DFT results

1. 2H-AlN, substitutional C on the N site, charge state -1: HSE06 hybrid DFT C self-force constant along the softest principal axis 23.9 eV/Å², intermediate principal value of the onsite force-constant tensor Φ$_{ii}$ of the carbon atom 27.1 eV/Å², on-site IFC of C (stiffest axis) 27.1 eV/Å²
2. zinc-blende GaP (F-43m), substitutional C on the Ga site, charge state +1: DFT (PBEsol) on-site IFC of C (isotropic) 12.1 eV/Å²
3. wurtzite ZnO (P6$_{3}$mc), substitutional C on the Zn site, net charge +2, off-centre C in the optimised geometry: DFT (PBEsol) (remark: rough, as an atom is too loosely held to be harmonic) C self-force constant along the softest principal axis 17.6 eV/Å², intermediate principal value of the onsite force-constant tensor Φ$_{ii}$ of the carbon atom 57.7 eV/Å², on-site IFC of C (stiffest axis) 59.3 eV/Å²
4. α-Al$_{2}$O$_{3}$, substitutional C on the Al site, net charge +1, off-centre C in the optimised geometry: DFT (PBEsol) C self-force constant along the softest principal axis 19.7 eV/Å², intermediate principal value of the onsite force-constant tensor Φ$_{ii}$ of the carbon atom 66.3 eV/Å², on-site IFC of C (stiffest axis) 66.3 eV/Å²
5. monoclinic HfO$_{2}$, substitutional C on the Hf site, charge state 0, optimized geometry with off-center C, similar to an interstitial-vacancy complex: HSE06 hybrid DFT C self-force constant along the softest principal axis 25.1 eV/Å², intermediate principal value of the onsite force-constant tensor Φ$_{ii}$ of the carbon atom 67.3 eV/Å², on-site IFC of C (stiffest axis) 83.1 eV/Å²
6. diamond cubic Si (Fd-3m), interstitial C, neutral: DFT (PBEsol) (remark: rough, as its electronic state depends on the k-points; rough, as it relaxed to another structure than r2SCAN's; that move may be an artifact of one k-point; rough, as its distortion may be an artifact of one k-point) C self-force constant along the softest principal axis 2.5 eV/Å², intermediate principal value of the onsite force-constant tensor Φ$_{ii}$ of the carbon atom 24.6 eV/Å², on-site IFC of C (stiffest axis) 30.6 eV/Å²
7. 4H-SiC, 4H, C(k) site: r2SCAN meta-GGA C self-force constant along the softest principal axis 25.3 eV/Å², intermediate principal value of the onsite force-constant tensor Φ$_{ii}$ of the carbon atom 25.3 eV/Å², on-site IFC of C (stiffest axis) 25.5 eV/Å²
8. ZB InP, substitutional C on the In site, charge state 0, 1 unpaired spin, C displaced from the lattice site: DFT (PBEsol) C self-force constant along the softest principal axis 3.4 eV/Å², intermediate principal value of the onsite force-constant tensor Φ$_{ii}$ of the carbon atom 17.8 eV/Å², on-site IFC of C (stiffest axis) 17.8 eV/Å²
9. zinc-blende AlAs, substitutional C on the Al site, charge state -1: r2SCAN meta-GGA on-site IFC of C (isotropic) 8.1 eV/Å²
10. beta-Si$_{3}$N$_{4}$, substitutional C on the N site, N(2c) site on the threefold axis, neutral charge state, 1 unpaired electron: r2SCAN meta-GGA C self-force constant along the softest principal axis 8.4 eV/Å², intermediate principal value of the onsite force-constant tensor Φ$_{ii}$ of the carbon atom 36.6 eV/Å², on-site IFC of C (stiffest axis) 36.6 eV/Å²
11. zinc-blende AlP (F-43m), C on Al's site, charge +1: HSE06 hybrid DFT on-site IFC of C (isotropic) 14.4 eV/Å²
12. MgO (Fm-3m), interstitial C, neutral, 2 unpaired electrons: r2SCAN meta-GGA C self-force constant along the softest principal axis 11.5 eV/Å², intermediate principal value of the onsite force-constant tensor Φ$_{ii}$ of the carbon atom 11.5 eV/Å², on-site IFC of C (stiffest axis) 61.3 eV/Å²